Crystal  Symmetry  Case  Theory  Remark  Result
B3NP2  Imm2  -3% uniaxial strain along [010]  PET-MAD-S 1.6 (machine-learned potential)  -  E_strain 14.69 meV per atom; uniaxial normal stress (compression negative) -16.46 GPa
zinc tungsten oxide (ZnWO4)  P2/c  uniaxial strain ∥ [010]: +2%, transverse dimensions constant  AM05  -  E_strain 2.710 meV per atom; uniaxial normal stress (compression negative) 3.700 GPa
Cu3Au-type Pt3V  -  uniaxially strained by +1.5% along [001]  CHGNet 0.3.0 (machine-learned potential)  -  E_strain 0.693 meV per atom; uniaxial normal stress (compression negative) 0.993 GPa
palmierite-type V2Ba3O8  -  -0.5% isotropic strain within the (0001) plane  BLYP  -  E_strain 0.406 meV per atom; mean in-plane stress (negative in compression) -0.529 GPa
molybdenum tungsten oxide (MoW3O12)  Pm  -0.8% isotropic strain within the (001) plane  DFT-PBEsol  -  E_strain 1.719 meV per atom; mean in-plane stress (negative in compression) -2.488 GPa
chalcopyrite AgGaS2  I-42d  +0.75% uniaxial strain along [001]  WC  -  E_strain 0.108 meV per atom; uniaxial normal stress (compression negative) 0.234 GPa
Al3NPAs  P3m1  -0.5% biaxial strain in the (11-20) plane  TM  -  E_strain 0.452 meV per atom; mean in-plane stress (negative in compression) -0.909 GPa
PdSbAs  Pmn21  +1.6% biaxial strain in (001), no Poisson relaxation  SevenNet-0 (machine-learned potential)  doubtful: it relaxed to a cell whose proportions differ from the given one's by over 8%  E_strain 5.231 meV per atom; mean in-plane stress (negative in compression) 2.344 GPa